MgSnCSe in R3m / MACE-MPA-0 (machine-learned potential) / enthalpy of formation: 0.3 eV/atom
ZnMgSe2 in P3m1, #156 / PBEsol / enthalpy of formation: -0.9 eV/atom
NbIr2BiS8 in Pmn21, #31 / PET-MAD-S 1.6+D3(BJ) (machine-learned potential) / enthalpy of formation: -0.7 eV/atom
BiCeBaNaO6 in F-43m, #216 / MACE-MPA-0 (machine-learned potential) / enthalpy of formation: -2.3 eV/atom